First-principles data

| formula | case | theory | remark | result |
|---|---|---|---|---|
| aniline adsorbed on Pt(111), with a quarter layer of O in fcc hollows (2×2) | coverage 0.94 per nm², intact | rev-vdW-DF2 | not checked against measurements; a bond of the surface opens | adsorption energy (negative if bound) -1.69 eV |
| N2 on GaN(0001) where each top Ga atom carries either OH (three in four) or H2O (one in four) | coverage 0.95 per nm², intact | ωB97M-V//r2SCAN+rVV10 | not checked against measurements; the slab has an unscreened polarization field; the surface is metastable, as it has a lower form | adsorption energy (negative if bound) -0.12 eV |
| Al(C2H5)I2 on Al-terminated D0₂₃-ZrAl3(110) | - | rev-vdW-DF2 | this method missed its lab check; some starts fell apart, so it may be short-lived | adsorption energy E_ads (negative = bound) -2.20 eV; formation energy ΔE_f with respect to solid aluminum and gaseous CH4, HI and H2 -2.73 eV |
| MoF6/Mo3Si(110) (Si-terminated, Si precoverage 8.9 nm⁻²) | 1.35 nm² cell | rev-vdW-DF2 | this method missed its lab check on clean surfaces | adsorption energy E_ads (negative = bound) -1.69 eV; ΔΔE_ads vs. clean surface (positive = weaker binding) 0.29 eV |
| SiH4 adsorbed on Si-terminated NbSi2(10-12) precovered with 16.3 F per nm² | 1.53 nm² cell | rev-vdW-DF2 | this method missed its lab check on clean surfaces; the surface itself rearranges; it may split as it lands; the layer has a lower arrangement that the search missed; may include a further rebuilding of the surface | adsorption energy E_ads (negative = bound) -0.22 eV |
| Ru(CO)4 on Ru/Si-terminated CsCl-type RuSi(110) precovered with 5.1 Cl atoms per square nanometre | 0.97 nm² cell | r2SCAN+rVV10//rev-vdW-DF2 | the same calculation in rev-vdW-DF2 missed its lab check on clean surfaces; the layer rearranges into a higher form than its reference, and a lower one may exist | adsorption energy E_ads (negative = bound) -3.38 eV |
| CH3 adsorbed on Al/Sc-terminated Al3Sc(111) precovered with 2.5 (MeCp) per nm² | 2.03 nm² cell | optB88-vdW//rev-vdW-DF2 | the same calculation in rev-vdW-DF2 missed its lab check on clean surfaces; the surface itself rearranges; may include a further rebuilding of the surface | adsorption energy E_ads (negative = bound) -1.92 eV |
| CH3CH2I* on PF3-precovered Mo(110), 3.6 PF3 nm⁻² | 1.12 nm² cell | RPBE//rev-vdW-DF2 | the same calculation in rev-vdW-DF2 missed its lab check on clean surfaces | adsorption energy E_ads (negative = bound) -0.62 eV; ΔΔE_ads vs. clean surface (positive = weaker binding) -0.07 eV |